Computed values

| compound | space group | system | functional | remark | configurational energy relative to the ordered P3m1 structure containing 14% unlike pairs [meV/atom] |
|---|---|---|---|---|---|
| Mo₂S₃Te | P6̄m2 | ordering with P3m1 symmetry, 12% of pairs unlike | DFT (LDA) | doubtful: it includes the strain energy of another functional's geometry | 9.746 |